DFT results

crystal	space group	case	theory	remark	result	experimental value
Mo3Si4	I-43d	-	r2SCAN, with independent particles	-	extinction coefficient κ of the film at a wavelength of 193 nm 2.38; n (film, λ = 193 nm) 2.08	-
tetragonal Cs2CdSnTe4	I-42m, tetragonal	-	r2SCAN+rVV10	-	E_f -0.82 eV per atom	-
orthorhombic ZrSBr	Pmmn, orthorhombic	element: S, hole: whole	r2SCAN, with a whole hole	-	S K-edge E_0 (first inflection, FCH) 2470.2 eV; full-core-hole first-peak position in S 1s XAS 2473.05 eV; S K-edge XANES first-peak cross section (full core hole) 0.130 Mb; photon energy of the most intense S 1s NEXAFS resonance with a full core hole 2478.4 eV	-
Ta4Co2N	Fd-3m	neutral N vacancy	r2SCAN	-	E_vac (most electronegative element) 4.18 eV; change in total cell magnetization due to one vacancy 0.44 μB	-
Mg4CdSe5	P3m1	(11-21) surface	r2SCAN+rVV10	may be polar	surface energy 0.63 J m⁻²	-
Pd2MnIn	Fm-3m	-	Meep, on r2SCAN	-	WGP extinction ratio at 248 nm 23.3 dB; transmittance of the wire-grid polariser at a wavelength of 248 nm 44 %	-
orthorhombic YSc2S4	Cmcm, orthorhombic	(001) face	r2SCAN	-	workfunction 3.68 eV	-
orthorhombic Lu4Ni2C5	Pmm2, orthorhombic	-	G0W0@r2SCAN	-	τ_e at 2 eV (G₀W₀) 5.5 fs; single-shot GW inelastic MFP of excited electrons at 2 eV 2.8 nm; single-shot GW inelastic MFP of excited electrons at 5 eV 0.9 nm; G0W0 quasiparticle lifetime of holes 2 eV below the Fermi level 7.6 fs; hole IMFP at 2 eV (G0W0) 1.0 nm	-
tetragonal KCuO	I4/mmm, tetragonal	-	r2SCAN	-	density ρ 3.37 g/cm^3; energy relative to the most stable decomposition products -60 meV per atom; cohesive energy (E_coh) 3.61 eV per atom	KCuO (KAgO type, I-4m2): density = 3.32 g/cm³ (X-ray density)
cubic ordered Hf0.5Zr0.5Ru	Fm-3m, cubic	-	r2SCAN	-	bulk modulus B_0 201 GPa	-
orthorhombic La5Ni2Al3	Cmcm, orthorhombic	-	PBEsol	-	ρ_el-ph (T = 300 K, lowest-resistivity direction) 167.96 μΩ·cm; maximum-to-minimum directional resistivity ratio 1.28; phonon-limited electrical resistivity at 77 K from the Ziman formula 39.29 μΩ·cm; phonon-limited temperature coefficient of resistivity α (300 K) 0.347 % per K; Drude scattering time τ at 300 K 6.7 fs; ħω_p (PBEsol) 1.96 eV	-
NaSmMo2O8	I-4	-	HSE06	-	V/N 13.2 Å³ per atom	-
tetragonal Fe5Al6	I4/mmm, tetragonal	double counting: fixed, bands: r2scan, kelvin: 600	r2SCAN+DMFT at 600 K with a fixed double counting	-	resistivity change with the assumed scattering rate scaled by 0.1 57 %	-
orthorhombic Na2DyCl5	Pnma, orthorhombic	-	HSE06	4f levels left out	calculated E_g (direct) 6.08 eV; calculated band gap with SOC 6.05 eV	-
chalcopyrite ZnGeP2	I-42d, tetragonal	(110) face	r2SCAN	-	surface energy 0.89 J m⁻²	-
NaGaTe2	I4/mcm	-	r2SCAN+rVV10	-	G-modulus 11 GPa; Young's modulus of elasticity 28 GPa	-
CaAl2Si2	P-3m1	-	r2SCAN	-	G-modulus 47 GPa; Young's modulus of elasticity 114 GPa	-
tetragonal Sc2BC2	I4/mmm, tetragonal	-	r2SCAN	-	bulk modulus B_0 148 GPa	-
Fe5B6	Cmmm	-	r2SCAN	-	maximum magnetic moment on an individual atom 1.90 μB; μ_0M_s 1.22 T; magnitude of the spin polarization at the Fermi level 44 %; ferromagnetic stabilization energy relative to the lowest competing magnetic order 7 meV per magnetic atom	-
orthorhombic Cs2LiTaTe4	Fddd, orthorhombic	-	r2SCAN+rVV10 with independent particles and HSE06's gap, at long wavelengths	-	independent-particle birefringence Δn in the long-wavelength limit 0.075; independent-particle refractive index in the long-wavelength limit 2.33	-
Au3InBi2	Cmcm	(310) surface	r2SCAN+rVV10	-	surface energy 0.71 J m⁻²	-
cubic Ta2Ir6B	Fm-3m, cubic	-	r2SCAN	-	G-modulus 132 GPa; Young's modulus of elasticity 349 GPa	-
rock-salt ZrN	Fm-3m	-	r2SCAN	-	G-modulus 158 GPa; Young's modulus of elasticity 396 GPa	shear modulus = 160 GPa, Young's modulus = 510 GPa (fcc)
CsSn6Te8	P-3	(11-20) surface	r2SCAN+rVV10	-	surface energy 0.28 J m⁻²	-
tetragonal SrLa4Zn5	P4/mmm, tetragonal	-	r2SCAN+rVV10	-	bulk modulus B_0 46 GPa	-
rhombohedral Bi6TeO12	R-3, rhombohedral	-	an optimally tuned hybrid with spin-orbit coupling	-	calculated VBM–CBM gap 3.53 eV	-
CoF2	P42/mnm	-	Boltzmann equation in r2SCAN+U	without scattering by spins	ratio of maximum to minimum directional lattice thermal conductivity at 300 K from the Boltzmann transport equation with r2SCAN+U 1.65; lattice thermal conductivity along the least conductive direction at 300 K (BTE, r2SCAN+U) 8.56 W/m·K; isotropically averaged lattice contribution to the thermal conductivity at 300 K (DFT+U, r2SCAN functional) 10.42 W/m·K	-
tetragonal Li2HgSiSe4	I-42m, tetragonal	-	AMSET without the carriers' screening of phonons (r2SCAN's bands fitted to HSE06's, with spin-orbit coupling)	-	S (AMSET, n_e = 10¹⁹ cm⁻³, T = 900 K) -264 μV/K; electron POP scattering rate at 900 K (undoped crystal) 266.3 per ps; POP share of the total electron scattering rate at 900 K (pure crystal) 95 %	-
tetragonal CuGa2AsS2	I-4m2, tetragonal	-	derived from AMSET without the carriers' screening of phonons (r2SCAN's bands fitted to HSE06's, with spin-orbit coupling), and from the phonons' Boltzmann equation (r2SCAN)	-	maximum n-type thermoelectric figure of merit at 600 K (κ_L scaled from 300 K) 0.099	-
CsCl-type ScAl	-	(221) face	r2SCAN+rVV10	-	workfunction 3.81 eV	-
orthorhombic Y2GaS	Cmcm, orthorhombic	-	Boltzmann equation in r2SCAN+rVV10	-	fraction of the phonon thermal conductivity carried by interband tunneling at 300 K (r2SCAN BTE) 1.14 %; average phonon broadening relative to mode frequency at 300 K from the BTE with the r2SCAN functional 1.16 %	-
tetragonal ZnBeTe2	I-42d, tetragonal	temperature: 300	r2SCAN+rVV10	-	c-axis lattice thermal conductivity at 300 K from the Boltzmann transport equation with r2SCAN 15.90 W/m·K	-